We ran r2SCAN meta-GGA on a-Ta–Ti–O (21.7 at.% Ta, 8 at.% Ti and 70.3 at.% O) (remark: a learned potential made the glass) and found that its static dielectric constant is 21.5.
We ran r2SCAN meta-GGA on amorphous Zn78W17Ge5 oxide (remark: a learned potential made the glass) and found that its static dielectric constant is 13.3.
When amorphous Ge31Se69 is calculated with r2SCAN meta-GGA (remark: a learned potential made the glass), the static dielectric constant is 8.20.
When a-Si–K–O (31.6 at.% Si, 3.5 at.% K and 64.9 at.% O) is calculated with r2SCAN meta-GGA (remark: a learned potential made the glass), the static dielectric constant is 4.58.
When a-GeSbTeSe (atomic ratio Ge:Sb:Te:Se = 11:11:12:66) is calculated with r2SCAN meta-GGA (remark: a learned potential made the glass), the static dielectric constant is 16.4.
When amorphous Ti56Nb30Bi14 oxide is calculated with r2SCAN meta-GGA (remark: a learned potential made the glass), the static dielectric constant is 28.8.
When a-GeSbTeSe (atomic ratio Ge:Sb:Te:Se = 10:25:10:55) is calculated with r2SCAN meta-GGA (remark: a learned potential made the glass), the static dielectric constant is 20.4.
When a-SiCN:H (67 at.% Si, 6 at.% C, 7 at.% N and 20 at.% H, ρ = 2.205 g/cm³) is calculated with r2SCAN meta-GGA (remark: a learned potential made the glass), the static dielectric constant is 13.3.